Calculated properties

According to HSE06, monoclinic Cs2BaSrI6 (space group #14) has a computed band gap of 5.12 eV.
At the the study of a defect (r2SCAN+rVV10, along one configuration coordinate) level, a substitutional Sb impurity at the Te site (SbTe) in zinc-blende cadmium(II) telluride (space group #216) shows a room-temperature width of the acceptor's emission band of 0.23 eV and a defect's Huang-Rhys factor of 11.4.